Computed values

NdBiBr (P4/nmm) was studied in r2SCAN+rVV10, where its largest principal value of the plasma frequency tensor equals 4.86 eV and its plasma frequency anisotropy (ω<sub>p</sub>,max − ω<sub>p</sub>,min) equals 3.76 eV.